Calculated properties

| crystal | space group | system | functional | remark | result |
|---|---|---|---|---|---|
| bixbyite In2O3 | - | Na_In center, 24d site, 6-fold O coordination, mean distance 2.19 Å | DFT-HSE06 | the host's gap may be too narrow | transition level above valence band (+1/0) 1.24 eV; transition level below conduction band (+1/0) 1.36 eV; transition level above valence band (0/-2) 1.56 eV; transition level below conduction band (0/-2) 1.04 eV |
| isolated O⁰–Sb⁰ atom pair | - | lowest electronic state found, unrestricted calculation | scalar-relativistic r2SCAN | - | net number of unpaired spins (0.5 Å apart) 3; net number of unpaired spins (0.6 Å apart) 3; net number of unpaired spins (0.7 Å apart) 1; net number of unpaired spins (0.8 Å apart) 1; net number of unpaired spins (0.9 Å apart) 3; net number of unpaired spins (1 Å apart) 3 |
| cubic Laves phase NaPt2 | - | relaxed using the r2SCAN functional | PBEsol + Boltzmann transport with a constant relaxation time | the same calculation in r2SCAN missed its lab check on Hall coefficients for a constant mean free path | ordinary weak-field Hall coefficient at 295 K (negative if electron-like) 2.15 ×10⁻¹⁰ m³/C |
| amorphous InGaZnO4 | - | Ga atom (bonded to 5 O; 3.68 Å from the defect) at interstitial H (charge -1; as H on metal; nearest metals In at 1.9 Å, In at 1.9 Å, Ga at 2.8 Å, Ga at 2.8 Å and Zn at 3.2 Å) | LAK on r2SCAN geometries | such values missed their lab check; a learned potential made the glass; usually not the lowest form at this charge; includes a lasting rearrangement of the glass | quadrupole coupling C_Q of ⁷¹Ga -9.5 MHz |
| MgO | Fm-3m | interstitial Cu, with the pure elements as reservoirs | DFT-HSE06 | a lower state may be missing; not checked against measurements | formation energy with Fermi level in mid gap 6.64 eV; most stable charge with Fermi level in mid gap 1 e; formation energy with Fermi level at valence band top (charge +2) 2.38 eV; formation energy with Fermi level at valence band top (charge +1) 3.37 eV; formation energy with Fermi level at valence band top (charge 0) 9.76 eV |
| H-covered Si(001)-2×1 | - | neutral Pb atom on Si's site, 2.36 nm² cell | RPBE//r2SCAN+rVV10 | r2SCAN+rVV10 missed its lab check | segregation energy from the ninth atomic layer to the sixth atomic layer (negative if favourable) -0.02 eV |
| a-In–Ga–Zn–O with cation ratio In:Ga:Zn = 1:4:1 | - | O atom (bonded to 3 Ga; 3.53 Å from the defect) at an O vacancy holding one H (charge -1; as H on metal; the missing O was bonded to 1 In and 2 Ga; nearest metals Ga at 1.4 Å, In at 1.9 Å, Ga at 2.1 Å, In at 3.4 Å and Ga at 3.5 Å) | LAK on r2SCAN geometries | such values missed their lab check; a learned potential made the glass; metals trap two of the electrons, and in HSE06 such forms are almost never as stable as charge +1 | quadrupole coupling C_Q of ¹⁷O 4.82 MHz |
| wet-etch step in which aqueous F⁻ breaks the SiH(OH)-Si bond on a Si(100)-like edge of the H-capped Si10 cage | - | associative pathway, 3 additional explicit waters, etchant concentration 1 mol/L | ωB97M-V/SMD//B3LYP-D4 | this method missed its lab check; no saddle was found, so a constrained structure stands in for it | electronic energy of the second transition state relative to the separated reactants (Si-Si breaks) -35.6 kJ/mol |
| an O vacancy holding one H in amorphous In-Ga-Zn oxide (In:Ga:Zn = 2:1:3) | - | charge 0, with H bonded to Zn at 1.75 Å, In at 2.11 Å, Zn at 2.20 Å, and 2.74 Å from the nearest O | DFT-r2SCAN | a learned potential made the glass | Bader charge of H -0.49 e |
| La substituting for Hf in a TiN(001)/monoclinic HfO2(010)/TiN(001) stack carrying 3.7 extra O atoms per nm² | - | site 2.8 Å from the electrode's outer plane (interface 1), 6 O neighbours, 9.4×10¹³ /cm² | DFT-PBEsol | one site in one model; not checked against measurements | formation energy at the electrode's Fermi level (against double hcp La and hcp Hf) 0.25 eV |
| TiN(001)/a-Al2O3/TiN(001) MIM structure with 5.2 added oxygen atoms per nm² | - | Al atom (bonded to 5 O at 1.84 to 1.94 Å and 1 N at 2.11 Å; 2.0 Å into the amorphous Al2O3 from the electrode's outer plane) in a stack | r2SCAN ΔSCF | atoms' shifts narrowly missed their lab check; one small model of the interface; the stack has a lower, rebuilt form; the shift's zero is unsure by a few tenths of an eV; the frozen core made Al's shifts 12% off in test molecules | core-level Al 2p binding-energy shift (relative to the mean line 3 to 5.5 Å from the metal in the amorphous Al2O3) -0.01 eV |
| the reaction Al(N(CH3)2)2Cl* → Al(N(CH3)2)2* + Cl* on Al/Sc-terminated Al3Sc(111) | - | - | rev-vdW-DF2 | - | Al-Cl distance in the transition state (breaking bond) 2.81 Å; magnitude of the transition state's imaginary frequency (rigid slab) 67 cm-1; net Bader charge on the adsorbate in the transition state -0.74 e; zero-point correction to the forward barrier -0.06 eV |
| interstitial Ga atom in porous organosilicate glass (SiCOH) with two methyls per three Si atoms | - | q = +2, ensemble mean over amorphous models, lowest-energy site in each | DFT-r2SCAN | this method missed its lab check; the glass is a bond-switching model | distance from Ga to its nearest atom 1.99 Å |
| monoclinic As2Se3 | P21/c, no. 14 | P_Se center, Wyckoff site 4e with 2 As neighbors at an average distance of 2.41 Å, chemical potentials set to those of the pure elements | rev-vdW-DF2 with HSE06 band edges | not checked against measurements | formation energy with Fermi level in mid gap 1.16 eV; most stable charge with Fermi level in mid gap -1 e |
| α-cristobalite SiO2(101) slab bearing 4.9 single silanols (≡Si-OH) per square nanometer of surface | - | band of the O-H stretch of hydrogen-bonded OH bonded to Si (the lower in wavenumber of 2 such; one mode per cell) at the reacting site after the step O-H* + HfCp(NMe2)3 → O-Hf(C5H5)(NMe2)2* + HNMe2, 1.6 nm² supercell | DFT-PBEsol | such values missed their lab check in r2SCAN+rVV10; the product may have lower forms | harmonic wavenumber 1559 cm-1 |
| otherwise hydrogen-covered GaN(0001) surface | - | reaction CH3* + H* → CH4(g) (recombinative desorption) at two neighbouring top atoms (Sc-CH3 and Ga-H), θ_H = 0.75 ML, cell area 1.05 nm² | HSE06-D3(BJ)//r2SCAN+rVV10 | r2SCAN+rVV10 missed its lab check on barriers | activation barrier 1.49 eV |
| (2×2)-O/Ru(0001) (0.25 ML, hcp hollow) | - | Cl atom (in Cl3Ti; bonded to Ti, and to Ru of the surface; one of 2 alike) of the adsorbed product of the step TiCl4 → TiCl3* + Cl*, surface coverage 0.99 nm⁻² | r2SCAN ΔSCF on r2SCAN+rVV10 geometries | not checked against measurements; the product may have lower forms | core-level Cl 2p3/2 binding-energy shift (relative to Cl bonded to Ti in gaseous TiCl4, after adding the adsorbate-free surface's work function) -2.64 eV; initial-state part of the Cl 2p3/2 shift (relative to Cl bonded to Ti in gaseous TiCl4, after adding the adsorbate-free surface's work function) -0.24 eV; final-state (screening) part of the Cl 2p3/2 shift (relative to Cl bonded to Ti in gaseous TiCl4, after adding the adsorbate-free surface's work function) -2.40 eV |
| process e⁻ + AsH2(NH2) → AsH2⁻ + NH2 (DEA, gas phase) | - | - | ωB97M-V//ωB97X-D3(BJ) | not checked against measurements | thermochemical threshold energy at 0 K 1.50 eV |
| reaction Mo(PhEt)* + O* → Mo* + cyclo[C(CH2CH3)(O)CHCHCHCHCH]* on Mo(110) | - | PhEt: ethylbenzene | optB88-vdW//rev-vdW-DF2 | this method puts whole depositions too far uphill | reaction energy (each species adsorbed separately) 1.81 eV |
| wurtzite ZnO | P63mc | Cu on Zn's site, charge +1, spin 1, about C1 symmetry, nucleus: O with 1 Cu at 1.89 Å and 3 Zn at 2.03 to 2.04 Å, 1.89 Å from the atom with the most spin, mean of 2 alike | DFT-HSE06 | - | principal ¹⁷O hyperfine value (smallest in size) -1.36 MHz; principal ¹⁷O hyperfine value (middle in size) -6.91 MHz; principal ¹⁷O hyperfine value (largest in size) -64.2 MHz; core-polarization part of the isotropic ¹⁷O hyperfine coupling 19.1 MHz |
| gaseous W(CO)2(N2)⁻ | - | doublet, anion of: dicarbonyl(dinitrogen)tungsten | PBE0-D3(BJ)//ωB97X-D3(BJ) | - | electronic energy of the quartet relative to the doublet 0.50 eV |
| interstitial O near the interface of amorphous Al2O3 on amorphous InGaZnO4 | - | 2.3 Å into the amorphous Al2O3 from interface 1, bonded to 1 Al + 1 In + 1 O at charge +1, bonded to 2 Al + 1 In at charge -2 | DFT-r2SCAN | one site in one model; the glass itself may hold the carrier; includes a wider rearrangement of the stack; not converged with the cell's size; the same calculation in HSE06 missed its lab check | transition level above valence band of amorphous InGaZnO4 (0/-2) 0.72 eV |
| otherwise hydrogen-covered (0001) face of 4H-SiC with bilayer steps | - | reaction SiH2Cl2(g) → SiHCl2* + H* (dissociative adsorption) at two neighbouring atoms of a step's edge (bare C and bare C), surface cell area 2.62 nm² | r2SCAN+rVV10 | not checked against measurements | adsorption energy before reaction (negative if bound) -0.29 eV; reaction energy (from the separated reactants to the product) -3.61 eV |
| OsAl | Pm-3m, no. 221 | Al_Os center | r2SCAN + defect scattering theory | not checked against measurements; spin-orbit coupling would change it | residual resistivity in the dilute limit 7.68 μΩ cm per at.% |
| HfZrO4 | Pc, no. 7 | Si_Hf center, polar orthorhombic phase, Hf and Zr in alternate (001) planes, charge -1, spin 1/2, about C1 symmetry, nucleus: O with 1 Si at 1.67 Å, 1 Hf at 2.17 Å and 1 Zr at 2.24 Å, 1.67 Å from the atom with the most spin | r2SCAN on HSE06 geometries | the sign means little, as η is near 1 | quadrupole coupling eQVzz/h of ¹⁷O -2.99 MHz |
| *CH2C(CH)CH2 → *CH2C(C)CH2 + *H on RuAl(100) (Al-terminated) | - | - | rev-vdW-DF2 | not checked against measurements | reaction energy (each species adsorbed separately) 0.48 eV |
| an adlayer of PF3 on Rh(211) | - | 1.07 nm² cell | optB88-vdW//rev-vdW-DF2 | a forced packing, past saturation | mean adsorption energy per adsorbate (negative if bound) (7.5 per nm²) -1.10 eV |
| Si(100)-2×1 slab with one OH on every dimer atom on one side of the row and one H on every dimer atom on the other | - | reaction O-H* + ZrCl4 → O-ZrCl3* + HCl (first ligand exchange), 1.18 nm² surface cell | r2SCAN+rVV10 | this method missed its lab check on barriers | activation barrier (from the adsorbed state) 0.68 eV; transition-state energy (relative to the separated reactants) -0.59 eV; reverse barrier (from the adsorbed products) 0.12 eV; overall barrier (largest rise from any state to a later one, desorption included) 0.77 eV |
| aqueous cleavage of the Sn-O bond of Sn(OH)3-OSn(OH)3 (a cluster model of SnO2) by oxalic acid | - | 3 additional explicit waters, etchant concentration 1 mol/L, via initial coordination of the entering group to the metal | PBE0-D3(BJ)/SMD//B3LYP-D4 | this method missed its lab check; the change with temperature is unreliable; rough, as its top isn't a saddle; the metal has fewer neighbors than in many solids, so may react far more easily than its film; the metal may hold too few waters; ωB97M-V's barriers on metals are below measured ones; forms with a further bridge, which can be much lower, were left out | log10 of the Eyring rate per bond in s⁻¹ (80 °C, 1 mol/L of etchant) 4.9 |
| gaseous IrCp(CO)(PF3)⁺ | - | doublet, cation of: carbonyl(cyclopentadienyl)(trifluorophosphine)iridium | ωB97X-D3(BJ) | - | shortest Ir-C distance (center to ligand) 1.923 Å; longest Ir-C distance (center to ligand) 2.258 Å; Ir-P distance 2.214 Å; C-Ir-Cp angle 131 degrees; C-Ir-P angle 94 degrees; Cp-Ir-P angle 129 degrees |
| reactant complex of the gas-phase abstraction Ni(acac)2 + Cl → Ni(CH3C(O)CHC(CH2)O)(acac) + HCl | - | quartet; acac: acetylacetonate | ωB97X-V | - | Ni-Cl distance (additional bond between the two reactants) 2.36 Å; Ni-Cl Mayer bond order (additional bond between the two reactants) 0.51; C-Cl distance (additional bond between the two reactants) 2.56 Å; C-Cl Mayer bond order (additional bond between the two reactants) 0.36; total Hirshfeld charge on the first reactant's atoms 0.25 e; net spin population on the first reactant's atoms 2.63 |
| a-TiO2 with a surface OH coverage of 4.1 per nm² | - | reaction O-H* + Ru(PhEt)(Et-chd) → O-Ru(Et-chd)(PhEt·H)* (Ru(PhEt)(Et-chd) = (1-ethyl-1,4-cyclohexadiene)(ethylbenzene)ruthenium), 1.46 nm² surface unit cell | r2SCAN+rVV10 | one patch of a glass that a learned potential made; the saddle covers only part of the step | Bader charge of the reacting O atom at the transition state -0.99 e; Bader charge of the reacting H atom at the transition state 0.15 e; Bader charge of the reacting Ru atom at the transition state 0.74 e; Bader charge of the reacting C atom at the transition state -0.04 e |